pair of neutral Cl and Cd atoms in vacuum, lowest-energy state found, classical scattering from the repulsive branch, as a function of c.m. collision energy by scalar-relativistic MP2 (remark: not checked against measurements; the basis may hold a barely bound electron too tightly) -> diffusion cross section at 3000 eV 0.637 Å²
an isolated pair of neutral B and I atoms, lowest electronic state found, classical scattering by the repulsive part of the potential, by centre-of-mass energy by scalar-relativistic MP2 (remark: not checked against measurements) -> diffusion cross section at 100 eV 2.94 Å², diffusion cross section at 300 eV 1.60 Å², diffusion cross section at 1000 eV 0.725 Å², diffusion cross section at 3000 eV 0.303 Å²
an isolated pair of neutral Ti and Xe atoms, lowest electronic state found, classical scattering by the repulsive part of the potential, by centre-of-mass energy by scalar-relativistic ωB97M-V (remark: not checked against measurements) -> diffusion cross section at 100 eV 5.00 Å², diffusion cross section at 300 eV 2.98 Å², diffusion cross section at 1000 eV 1.50 Å², diffusion cross section at 3000 eV 0.762 Å²
pair of neutral In and La atoms in vacuum, lowest-energy state found, classical scattering from the repulsive branch, as a function of c.m. collision energy by scalar-relativistic ωB97M-V (remark: not checked against measurements) -> diffusion cross section at 100 eV 5.87 Å², diffusion cross section at 300 eV 3.68 Å², diffusion cross section at 1000 eV 2.09 Å², diffusion cross section at 3000 eV 1.12 Å²
pair of neutral Sc and Rh atoms in vacuum, lowest-energy state found, classical scattering from the repulsive branch, as a function of c.m. collision energy by scalar-relativistic PBE0 (remark: not checked against measurements) -> diffusion cross section at 100 eV 3.65 Å², diffusion cross section at 300 eV 2.37 Å², diffusion cross section at 1000 eV 1.34 Å², diffusion cross section at 3000 eV 0.679 Å²
an isolated pair of neutral Ca and Nb atoms, lowest electronic state found, classical scattering by the repulsive part of the potential, by centre-of-mass energy by scalar-relativistic LDA (remark: not checked against measurements) -> diffusion cross section at 100 eV 4.00 Å², diffusion cross section at 300 eV 2.45 Å², diffusion cross section at 1000 eV 1.29 Å², diffusion cross section at 3000 eV 0.627 Å²
an isolated pair of neutral Mg and Ge atoms, lowest electronic state found, classical scattering by the repulsive part of the potential, by centre-of-mass energy by scalar-relativistic MP2 (remark: not checked against measurements) -> diffusion cross section at 100 eV 3.02 Å², diffusion cross section at 300 eV 1.76 Å², diffusion cross section at 1000 eV 0.863 Å², diffusion cross section at 3000 eV 0.395 Å²
pair of neutral Br and Ba atoms in vacuum, lowest-energy state found, classical scattering from the repulsive branch, as a function of c.m. collision energy by scalar-relativistic CCSD(T) (remark: not checked against measurements; a point of its curve is missing; less sure, as one determinant describes the pair poorly) -> diffusion cross section at 1000 eV 1.85 Å², diffusion cross section at 3000 eV 0.963 Å²
an isolated pair of neutral Na and Xe atoms, lowest electronic state found, classical scattering by the repulsive part of the potential, by centre-of-mass energy by scalar-relativistic Hartree-Fock (remark: not checked against measurements) -> diffusion cross section at 100 eV 3.96 Å², diffusion cross section at 300 eV 2.29 Å², diffusion cross section at 1000 eV 1.14 Å²
pair of neutral O and Lu atoms in vacuum, lowest-energy state found, classical scattering from the repulsive branch, as a function of c.m. collision energy by scalar-relativistic CCSD(T) (remark: not checked against measurements) -> diffusion cross section at 100 eV 2.67 Å², diffusion cross section at 300 eV 1.69 Å², diffusion cross section at 1000 eV 0.892 Å², diffusion cross section at 3000 eV 0.434 Å²
pair of neutral Ni and Br atoms in vacuum, lowest-energy state found, classical scattering from the repulsive branch, as a function of c.m. collision energy by scalar-relativistic MP2 (remark: not checked against measurements) -> diffusion cross section at 100 eV 3.60 Å², diffusion cross section at 300 eV 2.32 Å², diffusion cross section at 1000 eV 1.30 Å²
an isolated pair of neutral Fe and Ag atoms, lowest electronic state found, classical scattering by the repulsive part of the potential, by centre-of-mass energy by scalar-relativistic CCSD(T) (remark: not checked against measurements; less sure, as one determinant describes the pair poorly) -> diffusion cross section at 100 eV 4.10 Å², diffusion cross section at 300 eV 2.52 Å², diffusion cross section at 1000 eV 1.39 Å², diffusion cross section at 3000 eV 0.755 Å²
pair of neutral Xe and Lu atoms in vacuum, lowest-energy state found, classical scattering from the repulsive branch, as a function of c.m. collision energy by scalar-relativistic PBE0 (remark: not checked against measurements) -> diffusion cross section at 100 eV 6.00 Å², diffusion cross section at 300 eV 3.73 Å², diffusion cross section at 1000 eV 2.08 Å², diffusion cross section at 3000 eV 1.17 Å²
pair of neutral Os and Pb atoms in vacuum, lowest-energy state found, classical scattering from the repulsive branch, as a function of c.m. collision energy by scalar-relativistic ωB97M-V (remark: not checked against measurements) -> diffusion cross section at 100 eV 6.02 Å², diffusion cross section at 300 eV 3.98 Å², diffusion cross section at 1000 eV 2.34 Å², diffusion cross section at 3000 eV 1.36 Å²
an isolated pair of neutral Ga and Cd atoms, lowest electronic state found, classical scattering by the repulsive part of the potential, by centre-of-mass energy by scalar-relativistic CCSD(T) (remark: not checked against measurements) -> diffusion cross section at 100 eV 4.46 Å², diffusion cross section at 300 eV 2.87 Å²
an isolated pair of neutral Mn and Br atoms, lowest electronic state found, classical scattering by the repulsive part of the potential, by centre-of-mass energy by scalar-relativistic CCSD(T) (remark: not checked against measurements; less sure, as one determinant describes the pair poorly) -> diffusion cross section at 100 eV 3.87 Å², diffusion cross section at 300 eV 2.39 Å², diffusion cross section at 1000 eV 1.26 Å²